DFT results

- tetragonal MgHF (I41md): DFT-PBEsol ΔE vs. Pmn21 order -2.370 meV per atom
- rhombohedral MgPd4O8 (R-3m): DFT (r2SCAN) DOS near E_F (about ±0.4 eV) 0.611 states/eV per atom
- tetragonal ScPt2Zn (P4/mmm): RPA@r²SCAN (remark: doubtful: it includes the strain energy of another functional's geometry) ΔE_f -1.01 eV atom⁻¹
- MgCu2Ga (I-4m2): MACE-MPA-0 (machine-learned potential) (remark: without LO-TO splitting) highest phonon wavenumber at q = 0 (without LO–TO splitting) 279 cm-1